{"compound": "triclinic SrAu11Cu", "space_group": "P-1", "system": "neutral V_Au (next to 9 Au and 1 Cu), 26 atoms/cell", "method": "HSE06 hybrid DFT", "remark": "doubtful", "electronic DOS in a window of about ±0.4 eV centered on the Fermi energy [states/eV per atom]": 0.217}